Computed values

[DFT (r2SCAN)] La1 O16 Sc8 Sr3 (space group #6), (10-1) face: surface energy σ = 1.39 J m-2
[DFT (r2SCAN)] Ni2Pd4Pt3 (space group Cmmm), (001) surface: surface energy σ = 2.02 J m-2
[DFT (r2SCAN)] Pd1 Re4 Ta2 Ti3 (space group #123), (001) face: surface energy σ = 2.64 J m-2
[DFT (r2SCAN)] B1 O4 Rb3 (space group #14), (110) face: surface energy σ = 0.29 J m-2